First-principles data

KAsSeTe (space group R3m) by DFT-LDA → formation enthalpy -0.56 eV per atom